formula	space group	case	functional	remark	surface energy γ [J/m²]
manganese zinc selenide MnZn$_4$Se$_5$	R3m	(11$\bar{2}$0)-oriented surface, d$_{slab}$ = 8.2 Å	r²SCAN	-	0.42
rhombohedral NaNbO$_3$ (11$\bar{2}$0)	R3c	d$_{slab}$ = 5.5 Å	GGA-PBE	doubtful: it includes the strain energy of another functional's geometry	0.67